With r2SCAN+rVV10, we obtain for lead(II) oxide (PbO) (space group I4/m, tetragonal) a Vzz at the Pb nucleus of -20.4 ×10²¹ V/m², a quadrupole asymmetry parameter for lead of 0.60, a Vzz at the O nucleus of -7.34 ×10²¹ V/m², a quadrupole asymmetry parameter for oxygen of 0.03, an O quadrupolar coupling constant CQ (absolute value) of 4.54 MHz and a highest nuclear quadrupole resonance frequency of oxygen of 1.36 MHz.
Calculations on Ba3Al2Ge4 (space group C2/m, monoclinic) with DFT (r2SCAN) yield a Vzz at the Al nucleus of 0.89 ×10²¹ V/m², a quadrupole asymmetry parameter for aluminum of 0.48, an Al quadrupolar coupling constant CQ (absolute value) of 3.16 MHz and a highest nuclear quadrupole resonance frequency of aluminum of 0.910 MHz.
With DFT (r2SCAN), we obtain for SrY3Ru (space group Pmma, orthorhombic) a Vzz at the Sr nucleus of 1.62 ×10²¹ V/m², a quadrupole asymmetry parameter for strontium of 0.81, a Sr quadrupolar coupling constant CQ (absolute value) of 11.9 MHz, a highest nuclear quadrupole resonance frequency of strontium of 1.88 MHz, a Vzz at the Ru nucleus of -10.2 ×10²¹ V/m² and a quadrupole asymmetry parameter for ruthenium of 0.21.
With DFT (r2SCAN), we obtain for IrSbTe (space group Pca21, orthorhombic) a Vzz at the Sb nucleus of 33.6 ×10²¹ V/m², a quadrupole asymmetry parameter for antimony of 0.01, a Sb quadrupolar coupling constant CQ (absolute value) of 441 MHz, a highest nuclear quadrupole resonance frequency of antimony of 132 MHz, a Vzz at the Te nucleus of 6.46 ×10²¹ V/m² and a quadrupole asymmetry parameter for tellurium of 0.15.
Calculations on CaGa4S7 (space group Pmn21, orthorhombic) with DFT (r2SCAN) yield a Vzz at the Ca nucleus of -1.95 ×10²¹ V/m², a quadrupole asymmetry parameter for calcium of 0.66, a Ca quadrupolar coupling constant CQ (absolute value) of 1.93 MHz and a highest nuclear quadrupole resonance frequency of calcium of 0.394 MHz.
Calculations on CsBiCd2Br8 (space group C2/m) with r2SCAN+rVV10 yield a Vzz at the Cs nucleus of -7.20 ×10²¹ V/m², a quadrupole asymmetry parameter for cesium of 0.61, a Cs quadrupolar coupling constant CQ (absolute value) of 0.597 MHz, a highest nuclear quadrupole resonance frequency of cesium of 0.123 MHz, a Vzz at the Bi nucleus of -2.87 ×10²¹ V/m² and a quadrupole asymmetry parameter for bismuth of 0.42.
With r2SCAN+rVV10, we obtain for Cd5Te4S (space group R3m) a Vzz at the S nucleus of -3.31 ×10²¹ V/m², a quadrupole asymmetry parameter for sulfur of 0.00, a S quadrupolar coupling constant CQ (absolute value) of 5.56 MHz and a highest nuclear quadrupole resonance frequency of sulfur of 2.78 MHz.
With r2SCAN+rVV10, we obtain for Au2Sn2Sb (space group Cc) a Vzz at the Sb nucleus of -8.98 ×10²¹ V/m², a quadrupole asymmetry parameter for antimony of 0.75, a Sb quadrupolar coupling constant CQ (absolute value) of 118 MHz and a highest nuclear quadrupole resonance frequency of antimony of 32.5 MHz.
Calculations on PbTiOF4 (space group Pbcm, orthorhombic) with r2SCAN+rVV10 yield a Vzz at the Pb nucleus of -10.8 ×10²¹ V/m², a quadrupole asymmetry parameter for lead of 0.07, a Vzz at the Ti nucleus of 0.75 ×10²¹ V/m², a quadrupole asymmetry parameter for titanium of 0.82, a Ti quadrupolar coupling constant CQ (absolute value) of 4.48 MHz and a highest nuclear quadrupole resonance frequency of titanium of 0.892 MHz.
With DFT (r2SCAN), we obtain for Y6TcO12 (space group R-3, rhombohedral) a Vzz at the Y nucleus of -13.6 ×10²¹ V/m², a quadrupole asymmetry parameter for yttrium of 0.39, a Vzz at the Tc nucleus of -12.4 ×10²¹ V/m², a quadrupole asymmetry parameter for technetium of 0.00, a Tc quadrupolar coupling constant CQ (absolute value) of 38.7 MHz and a highest nuclear quadrupole resonance frequency of technetium of 6.45 MHz.
With DFT (r2SCAN), we obtain for WNi2Ru (space group P4/mmm, tetragonal) a Vzz at the W nucleus of 1.19 ×10²¹ V/m², a quadrupole asymmetry parameter for tungsten of 0.00, a Vzz at the Ni nucleus of -2.41 ×10²¹ V/m², a quadrupole asymmetry parameter for nickel of 0.97, a Ni quadrupolar coupling constant CQ (absolute value) of 9.45 MHz and a highest nuclear quadrupole resonance frequency of nickel of 5.42 MHz.
With DFT (r2SCAN), we obtain for Sn4OF6 (space group P212121) a Vzz at the O nucleus of -7.70 ×10²¹ V/m², a quadrupole asymmetry parameter for oxygen of 0.04, an O quadrupolar coupling constant CQ (absolute value) of 4.77 MHz and a highest nuclear quadrupole resonance frequency of oxygen of 1.43 MHz.
With DFT (r2SCAN), we obtain for In5Ga2Sn2 (space group C2/m, monoclinic) a Vzz at the Ga nucleus of 3.45 ×10²¹ V/m², a quadrupole asymmetry parameter for gallium of 0.11, a Ga quadrupolar coupling constant CQ (absolute value) of 14.3 MHz, a highest nuclear quadrupole resonance frequency of gallium of 7.15 MHz, a Vzz at the Sn nucleus of 3.57 ×10²¹ V/m² and a quadrupole asymmetry parameter for tin of 0.24.
Calculations on Ta4NbMn5 (space group P4/mmm, tetragonal) with DFT (r2SCAN) yield a Vzz at the Nb nucleus of -0.28 ×10²¹ V/m², a quadrupole asymmetry parameter for niobium of 0.00, a Nb quadrupolar coupling constant CQ (absolute value) of 2.18 MHz and a highest nuclear quadrupole resonance frequency of niobium of 0.363 MHz.
With DFT (r2SCAN), we obtain for ZrPdAs (space group P-62m, hexagonal) a Vzz at the Zr nucleus of -3.45 ×10²¹ V/m², a quadrupole asymmetry parameter for zirconium of 0.11, a Zr quadrupolar coupling constant CQ (absolute value) of 14.7 MHz and a highest nuclear quadrupole resonance frequency of zirconium of 4.39 MHz.
With DFT (r2SCAN), we obtain for Ba2PdPtAu6 (space group C2/m, monoclinic) a Vzz at the Ba nucleus of 4.43 ×10²¹ V/m², a quadrupole asymmetry parameter for barium of 0.94, a Ba quadrupolar coupling constant CQ (absolute value) of 25.3 MHz, a highest nuclear quadrupole resonance frequency of barium of 14.4 MHz, a Vzz at the Pd nucleus of -9.50 ×10²¹ V/m² and a quadrupole asymmetry parameter for palladium of 0.42.
With r2SCAN+rVV10, we obtain for CsCdAuSe2 (space group Cmme, orthorhombic) a Vzz at the Cs nucleus of 1.48 ×10²¹ V/m², a quadrupole asymmetry parameter for cesium of 0.90, a Cs quadrupolar coupling constant CQ (absolute value) of 0.123 MHz, a highest nuclear quadrupole resonance frequency of cesium of 0.024 MHz, a Vzz at the Cd nucleus of 4.95 ×10²¹ V/m² and a quadrupole asymmetry parameter for cadmium of 0.29.
With r2SCAN+rVV10, we obtain for Rb2HfI5Br (space group I4mm, tetragonal) a Vzz at the Rb nucleus of 0.51 ×10²¹ V/m², a quadrupole asymmetry parameter for rubidium of 0.13, a Rb quadrupolar coupling constant CQ (absolute value) of 1.66 MHz, a highest nuclear quadrupole resonance frequency of rubidium of 0.832 MHz, a Vzz at the Hf nucleus of -7.68 ×10²¹ V/m² and a quadrupole asymmetry parameter for hafnium of 0.00.
Calculations on LaY2Ir9 (space group R-3m, rhombohedral) with DFT (r2SCAN) yield a Vzz at the La nucleus of 13.8 ×10²¹ V/m², a quadrupole asymmetry parameter for lanthanum of 0.00, a La quadrupolar coupling constant CQ (absolute value) of 68.7 MHz, a highest nuclear quadrupole resonance frequency of lanthanum of 14.7 MHz, a Vzz at the Y nucleus of 2.76 ×10²¹ V/m² and a quadrupole asymmetry parameter for yttrium of 0.00.
Calculations on RbIn(SeO3)2 (space group Pnma) with DFT (r2SCAN) yield a Vzz at the Rb nucleus of 3.36 ×10²¹ V/m², a quadrupole asymmetry parameter for rubidium of 0.09, a Rb quadrupolar coupling constant CQ (absolute value) of 10.9 MHz, a highest nuclear quadrupole resonance frequency of rubidium of 5.44 MHz, a Vzz at the In nucleus of 1.86 ×10²¹ V/m² and a quadrupole asymmetry parameter for indium of 0.89.
Calculations on Mg16Al12F (space group Cm) with DFT (r2SCAN) yield a Vzz at the F nucleus of 4.89 ×10²¹ V/m² and a quadrupole asymmetry parameter for fluorine of 0.53.
Calculations on LaMn3Ti4O12 (space group Im-3, cubic) with r2SCAN+U yield a Vzz at the La nucleus of 0.00 ×10²¹ V/m², a Vzz at the Mn nucleus of 12.8 ×10²¹ V/m², a quadrupole asymmetry parameter for manganese of 0.12, a Mn quadrupolar coupling constant CQ (absolute value) of 102 MHz, a highest nuclear quadrupole resonance frequency of manganese of 30.6 MHz and a Vzz at the Ti nucleus of -1.89 ×10²¹ V/m².
Calculations on CoIr7 (space group Fm-3m, cubic) with DFT (r2SCAN) yield a Vzz at the Co nucleus of 0.00 ×10²¹ V/m².
With DFT (r2SCAN), we obtain for BaNb10SiO19 (space group P63) a Vzz at the Ba nucleus of 0.87 ×10²¹ V/m², a quadrupole asymmetry parameter for barium of 0.02, a Ba quadrupolar coupling constant CQ (absolute value) of 4.99 MHz, a highest nuclear quadrupole resonance frequency of barium of 2.49 MHz, a Vzz at the Si nucleus of 2.27 ×10²¹ V/m² and a quadrupole asymmetry parameter for silicon of 0.00.
Calculations on CaMgAg (space group P-62m, hexagonal) with DFT (r2SCAN) yield a Vzz at the Ca nucleus of -0.48 ×10²¹ V/m², a quadrupole asymmetry parameter for calcium of 0.58, a Ca quadrupolar coupling constant CQ (absolute value) of 0.476 MHz, a highest nuclear quadrupole resonance frequency of calcium of 0.098 MHz, a Vzz at the Mg nucleus of -0.45 ×10²¹ V/m² and a quadrupole asymmetry parameter for magnesium of 0.79.
With DFT (r2SCAN), we obtain for MgAgAl (space group Imma, orthorhombic) a Vzz at the Al nucleus of -1.10 ×10²¹ V/m², a quadrupole asymmetry parameter for aluminum of 0.42, an Al quadrupolar coupling constant CQ (absolute value) of 3.91 MHz and a highest nuclear quadrupole resonance frequency of aluminum of 1.14 MHz.
Calculations on Ca3NF3 (space group Pm-3m, cubic) with DFT (r2SCAN) yield a Vzz at the Ca nucleus of -8.23 ×10²¹ V/m², a quadrupole asymmetry parameter for calcium of 0.00, a Ca quadrupolar coupling constant CQ (absolute value) of 8.12 MHz, a highest nuclear quadrupole resonance frequency of calcium of 1.74 MHz, a Vzz at the N nucleus of 0.00 ×10²¹ V/m² and a Vzz at the F nucleus of -2.24 ×10²¹ V/m².
Calculations on Rb2Hg2PuTe4 (space group C2/m, monoclinic) with r2SCAN+rVV10 yield a Vzz at the Rb nucleus of 0.64 ×10²¹ V/m², a quadrupole asymmetry parameter for rubidium of 0.13, a Rb quadrupolar coupling constant CQ (absolute value) of 2.07 MHz and a highest nuclear quadrupole resonance frequency of rubidium of 1.04 MHz.
With DFT (r2SCAN), we obtain for Sr3Pd (space group Pnma, orthorhombic) a Vzz at the Pd nucleus of 4.97 ×10²¹ V/m², a quadrupole asymmetry parameter for palladium of 0.74, a Pd quadrupolar coupling constant CQ (absolute value) of 79.2 MHz and a highest nuclear quadrupole resonance frequency of palladium of 21.9 MHz.
Calculations on delafossite CuCoO2 with r2SCAN+U yield a Vzz at the Cu nucleus of -7.90 ×10²¹ V/m², a quadrupole asymmetry parameter for copper of 0.00, a Cu quadrupolar coupling constant CQ (absolute value) of 42.0 MHz, a highest nuclear quadrupole resonance frequency of copper of 21.0 MHz, a Vzz at the Co nucleus of 0.30 ×10²¹ V/m² and a quadrupole asymmetry parameter for cobalt of 0.00.
With r2SCAN+rVV10, we obtain for Sr2NpZrS6 (space group P21/c, monoclinic) a Vzz at the Sr nucleus of -3.43 ×10²¹ V/m², a quadrupole asymmetry parameter for strontium of 0.36, a Sr quadrupolar coupling constant CQ (absolute value) of 25.3 MHz, a highest nuclear quadrupole resonance frequency of strontium of 4.17 MHz, a Vzz at the Zr nucleus of 2.06 ×10²¹ V/m² and a quadrupole asymmetry parameter for zirconium of 0.47.
Calculations on Fe2ScOsO8 (space group Cmmm, orthorhombic) with r2SCAN+U yield a Vzz at the Fe nucleus of 1.66 ×10²¹ V/m², a quadrupole asymmetry parameter for iron of 0.66, a Vzz at the Sc nucleus of -6.26 ×10²¹ V/m², a quadrupole asymmetry parameter for scandium of 0.62, a Sc quadrupolar coupling constant CQ (absolute value) of 33.3 MHz and a highest nuclear quadrupole resonance frequency of scandium of 6.85 MHz.